First-principles data

* H-passivated Si(110) with a single H bonded to every outermost Si atom, reaction Si-H* + Ru(tmm)(CO)3 → Si-Ru(CO)3(tmm·H)* (Ru(tmm)(CO)3 = tricarbonyl(trimethylenemethane)ruthenium), surface cell area 1.25 nm², p = 10 Pa: transition-state theory on rev-vdW-DF2//r2SCAN+rVV10 (remark: this method missed its lab check on sticking probabilities; from a constrained structure, not a true saddle; with estimated vibrations) Arrhenius activation energy at 250 °C, relative to the adsorbed state 1.52 eV, log k (base 10, k in s⁻¹) for the surface reaction from the adsorbed state at 250 °C -1.5, log10 of the rate constant of the reverse reaction in s⁻¹ at 250 °C 3.6, log10 of the forward rate per site in s⁻¹ at 250 °C, ignoring the reverse reaction -11.8
* OH-covered m-HfO₂(1̄11) (terminal hydroxyls: 2.3 nm⁻², bridging hydroxyls: 2.3 nm⁻²), reaction [C6H6N]* + MoCl5 → Cl* + [C6H6N]MoCl4 at a full inhibitor layer of aniline (bound by aniline + OH* → C6H6N* + H2O; 4.6 per nm²), surface cell area 1.31 nm², p = 10 Pa: transition-state theory on rev-vdW-DF2//r2SCAN+rVV10 (remark: not checked against measurements; a higher saddle may lie on the way; an unconfirmed saddle; with estimated vibrations) Arrhenius activation energy at 400 °C, relative to the adsorbed state 3.40 eV, log k (base 10, k in s⁻¹) for the surface reaction from the adsorbed state at 400 °C -13.4, log10 of the rate constant of the reverse reaction in s⁻¹ at 400 °C -18.6, log10 of the reaction probability per surface collision at 400 °C -27.0
* clean Ru(0001) surface, reaction [C4H11O3Si]H* + Hf(NMe2)4 → [C4H11O3Si]Hf(NMe2)3* + HNMe2 (Hf(NMe2)4 = tetrakis(dimethylamido)hafnium) at a full inhibitor layer of butyltrihydroxysilane (bound by Si(nBu)(OH)3 → SiC4H11O3* + ½ H2; 5.1 per nm²), surface cell area 1.57 nm², p = 10 Pa: transition-state theory on r2SCAN+rVV10 (remark: not checked against measurements; an unconfirmed saddle; with estimated vibrations) Arrhenius activation energy at 250 °C, relative to the adsorbed state 1.46 eV, log10 of the prefactor of the reaction from the adsorbed state in s⁻¹ at 250 °C 8.6, log k (base 10, k in s⁻¹) for the surface reaction from the adsorbed state at 250 °C -5.5, log10 of the reaction probability per surface collision at 250 °C -19.2
* clean Cu(111) surface, reaction [C3H7O]* + Hf(NMe2)4 → NMe2* + [C3H7O]Hf(NMe2)3 (Hf(NMe2)4 = tetrakis(dimethylamido)hafnium) at a full inhibitor layer of isopropanol (bound by iPrOH → C3H7O* + ½ H2; 3.4 per nm²), less one molecule per cell,, surface cell area 1.48 nm², p = 10 Pa: transition-state theory on rev-vdW-DF2//r2SCAN+rVV10 (remark: not checked against measurements; from a constrained structure, not a true saddle; the products lie above the transition state; the top may be a constrained point on the way into the layer; with estimated vibrations) Arrhenius activation energy at 250 °C, relative to the adsorbed state 0.88 eV, log k (base 10, k in s⁻¹) for the surface reaction from the adsorbed state at 250 °C 1.4, log10 of the rate constant of the reverse reaction in s⁻¹ at 250 °C 3.4, log10 of the reaction probability per surface collision at 250 °C -11.3
* clean W(110) surface, reaction Hf(MeCp)2Me2 → C14H19Hf* + H* (by C-H scission; Hf(MeCp)2Me2 = dimethylbis(methylcyclopentadienyl)hafnium) at a full inhibitor layer of acetylacetone (enol) (bound by Hacac → C5H7O2* + ½ H2; 2.7 per nm²), less one molecule per cell,, surface cell area 1.48 nm², p = 10 Pa: transition-state theory on r2SCAN+rVV10 (remark: not checked against measurements; with estimated vibrations) Arrhenius activation energy at 250 °C, relative to the adsorbed state 0.96 eV, log10 of the prefactor of the reaction from the adsorbed state in s⁻¹ at 250 °C 13.1, log k (base 10, k in s⁻¹) for the surface reaction from the adsorbed state at 250 °C 3.9, log10 of the rate constant of the reverse reaction in s⁻¹ at 250 °C 2.2, log10 of the reaction probability per surface collision at 250 °C 0.0
* clean TiN(100), reaction [C6H5S]* + Mo(CO)6 → [C6H5S]Mo(CO)5* + CO at a full inhibitor layer of benzenethiol (bound by PhSH → C6H5S* + ½ H2; 2.8 per nm²), surface cell area 1.78 nm², p = 10 Pa: transition-state theory on r2SCAN+rVV10 (remark: not checked against measurements; an unconfirmed saddle; its electronic state is in doubt; with estimated vibrations) Arrhenius activation energy at 250 °C, relative to the adsorbed state 1.09 eV, log10 of the prefactor of the reaction from the adsorbed state in s⁻¹ at 250 °C 10.6, log k (base 10, k in s⁻¹) for the surface reaction from the adsorbed state at 250 °C 0.1
* amorphous WO₃ with 4.1 × 10¹⁴ OH/cm² (model of W native oxide), reaction O-H* + MoO2Cl2 → O-MoO2Cl* + HCl at a full inhibitor layer of butylphosphonic acid (bound by BuPO3H2 + OH* → PC4H10O3* + H2O; 1.4 per nm²), surface cell area 1.46 nm², p = 10 Pa: transition-state theory on HSE06-D3(BJ)//r2SCAN+rVV10 (remark: not checked against measurements; an unconfirmed saddle; one patch of a glass that a learned potential made; with estimated vibrations) Arrhenius activation energy at 400 °C, relative to the adsorbed state 0.46 eV, log k (base 10, k in s⁻¹) for the surface reaction from the adsorbed state at 400 °C 9.8, log10 of the rate constant of the reverse reaction in s⁻¹ at 400 °C 11.1, log10 of the reaction probability per surface collision at 400 °C -3.0
* a-Al₂O₃ (7.2 OH/nm²), reaction [C8H18O3P]* + Mo(CO)6 → [C8H18O3P]Mo(CO)5* + CO at a full inhibitor layer of octylphosphonic acid (bound by OctPO3H2 → OctPO3H2*; 4.5 per nm²), less one molecule per cell,, surface cell area 1.11 nm², p = 10 Pa: transition-state theory on optB88-vdW//r2SCAN+rVV10 (remark: not checked against measurements; one patch of a glass that a learned potential made; the reference layer relaxed to a lower form; the slab has a lower form; with estimated vibrations) Arrhenius activation energy at 250 °C, relative to the adsorbed state 1.82 eV, log k (base 10, k in s⁻¹) for the surface reaction from the adsorbed state at 250 °C -5.3, log10 of the rate constant of the reverse reaction in s⁻¹ at 250 °C 11.5, log10 of the reaction probability per surface collision at 250 °C -14.7
* a-SiO₂ (4.1 OH/nm²), reaction O-H* + Hf(NMe2)4 → O-Hf(NMe2)3* + HNMe2 (Hf(NMe2)4 = tetrakis(dimethylamido)hafnium) at a full inhibitor layer of (dimethylamino)dimethyl(octyl)silane (bound by SiMe2(nOct)(NMe2) + H* → SiC10H23* + C2H7N; 2.8 per nm²), surface cell area 1.45 nm², p = 10 Pa: transition-state theory on r2SCAN+rVV10 (remark: not checked against measurements; a higher saddle may lie on the way; an unconfirmed saddle; one patch of a glass that a learned potential made; the slab has a lower form; with estimated vibrations) Arrhenius activation energy at 250 °C, relative to the adsorbed state 2.76 eV, log10 of the prefactor of the reaction from the adsorbed state in s⁻¹ at 250 °C 9.9, log k (base 10, k in s⁻¹) for the surface reaction from the adsorbed state at 250 °C -16.6, log10 of the reaction probability per surface collision at 250 °C -27.0
* amorphous MoO3 with 4.1 OH per nm² (a model of molybdenum's native oxide), carrying the product of O-H* + Ru(EtCp)2 → O-Ru(EtCp)* + EtCpH, reaction Ru(EtCp)* + H2 → RuH(EtCp)* + H* (with that H on an atom that held the fragment), surface cell area 1.46 nm², p = 10 Pa: transition-state theory on HSE06-D3(BJ)//r2SCAN+rVV10 (remark: not checked against measurements; from a constrained structure, not a true saddle; one patch of a glass that a learned potential made; the reference surface relaxed to a lower form; with estimated vibrations) Arrhenius activation energy at 250 °C, relative to the adsorbed state 0.74 eV, log k (base 10, k in s⁻¹) for the surface reaction from the adsorbed state at 250 °C 3.8, log10 of the rate constant of the reverse reaction in s⁻¹ at 250 °C 2.2, log10 of the forward rate per site in s⁻¹ at 250 °C, ignoring the reverse reaction -3.3
* amorphous Si₃N₄ with surface densities of 4.3 NH₂ and 4.3 NH per nm², reaction N-H* + Ir(acac)3 → N-Ir(acac)2* + Hacac (Ir(acac)3 = tris(acetylacetonato)iridium), surface cell area 2.33 nm², p = 10 Pa: transition-state theory on HSE06-D3(BJ)//r2SCAN+rVV10 (remark: r2SCAN+rVV10 missed its lab check on sticking probabilities; its edge-sharing tetrahedra may be unusually reactive; one patch of a glass that a learned potential made; the slab has a lower form) Arrhenius activation energy at 250 °C, relative to the adsorbed state 1.82 eV, log k (base 10, k in s⁻¹) for the surface reaction from the adsorbed state at 250 °C -5.4, log10 of the rate constant of the reverse reaction in s⁻¹ at 250 °C 4.2, log10 of the reaction probability per surface collision at 250 °C -13.8
* Ge(100)-(2×1), with one H on each dimer atom, reaction Ge-H* + Hf(NMe2)4 → Ge-Hf(NMe2)3* + HNMe2 (Hf(NMe2)4 = tetrakis(dimethylamido)hafnium), 1.28 nm² cell, gas at 10 Pa: transition-state theory on ωB97M-V//r2SCAN+rVV10 (remark: r2SCAN+rVV10 missed its lab check on sticking probabilities) Arrhenius activation energy at 250 °C, relative to the adsorbed state 0.54 eV, log k (base 10, k in s⁻¹) for the surface reaction from the adsorbed state at 250 °C 7.4, log10 of the rate constant of the reverse reaction in s⁻¹ at 250 °C 8.8, log10 of the reaction probability per surface collision at 250 °C -4.7
* hydroxylated wz-ZnO(0001) slab with a bridging OH surface density of 5.6 nm⁻², reaction MoO2Cl2 → MoO2Cl* + Cl* at a full inhibitor layer of (dimethylamino)trimethylsilane (bound by SiMe3(NMe2) + H* → SiC3H9* + C2H7N; 2.8 per nm²), less one molecule per cell,, surface cell area 1.44 nm², p = 10 Pa: transition-state theory on r2SCAN+rVV10 (remark: not checked against measurements; the polar slab has an unscreened field; with estimated vibrations) Arrhenius activation energy at 400 °C, relative to the adsorbed state 0.47 eV, log10 of the prefactor of the reaction from the adsorbed state in s⁻¹ at 400 °C 13.2, log k (base 10, k in s⁻¹) for the surface reaction from the adsorbed state at 400 °C 9.7, log10 of the rate constant of the reverse reaction in s⁻¹ at 400 °C 7.4, log10 of the forward rate per site in s⁻¹ at 400 °C, ignoring the reverse reaction 4.2
* rutile SnO₂(110), hydroxylated (terminal OH: 4.7 nm⁻², bridging OH: 4.7 nm⁻²), reaction O-H* + RuO4 → O-RuO3(OH)*, surface cell area 1.29 nm², p = 10 Pa: transition-state theory on optB88-vdW//r2SCAN+rVV10 (remark: r2SCAN+rVV10 missed its lab check on sticking probabilities; sensitive to the slab's thickness) Arrhenius activation energy at 250 °C, relative to the adsorbed state 1.04 eV, log k (base 10, k in s⁻¹) for the surface reaction from the adsorbed state at 250 °C 0.9, log10 of the forward rate per site in s⁻¹ at 250 °C, ignoring the reverse reaction -6.5
* clean Pt(111) surface, reaction Hf(NMe2)4 → C8H23HfN4* + H* (by C-H scission; Hf(NMe2)4 = tetrakis(dimethylamido)hafnium) at a full inhibitor layer of butanal (bound by butanal → C4H7O* + ½ H2; 5.4 per nm²), surface cell area 1.67 nm², p = 10 Pa: transition-state theory on r2SCAN+rVV10 (remark: not checked against measurements; an unconfirmed saddle; the inhibitors move aside, over an unknown barrier; the reference layer relaxed to a lower form; with estimated vibrations) Arrhenius activation energy at 250 °C, relative to the adsorbed state 1.41 eV, log10 of the prefactor of the reaction from the adsorbed state in s⁻¹ at 250 °C 9.2, log k (base 10, k in s⁻¹) for the surface reaction from the adsorbed state at 250 °C -4.4, log10 of the reaction probability per surface collision at 250 °C -18.5